{"compound": "Nd6Ge3Se14", "space_group": "P3", "method": "r²SCAN+rVV10", "remark": "4f moments left out", "net magnetization [μ_B/atom]": 0.00}
{"compound": "YCu5Al7", "space_group": "Imm2", "method": "r2SCAN", "net magnetization [μ_B/atom]": 0.00}